First-principles data

The (110) surface of TiTaMo2 (space group P4mm) (4.4 Å film) was studied in DFT-r2SCAN, where its mean distance to the nearest neighbour equals 2.534 Å, its distance between the film's outermost nuclei equals 2.042 Å and its shortest distance between two atoms equals 2.502 Å. an orthorhombic CoTa<sub>5</sub>(010) slab (space group Cmmm) (film 19.9 angstroms in thickness) was studied in DFT-r2SCAN, where its mean distance to the nearest neighbour equals 2.676 Å, its distance between the film's outermost nuclei equals 17.76 Å and its shortest distance between two atoms equals 2.516 Å. The (100) surface of TiMnSb (space group P4/nmm) (10.2 Å film) was studied in DFT-PBEsol (remark: doubtful), where its mean distance to the nearest neighbour equals 2.450 Å, its distance between the film's outermost nuclei equals 8.449 Å and its shortest distance between two atoms equals 2.338 Å. Within DFT-PBEsol, a film, in (010) orientation, of AgCaGe<sub>2</sub> (around 8 Å in thickness, indices relative to the ordered structure's axes, outermost Ag exchanged for Au) is found to have a mean distance to the nearest neighbour of 2.661 Å, a height between the outermost atoms of 6.800 Å and a distance from a replaced site to the nearest atom of the rest of the film of 2.536 Å.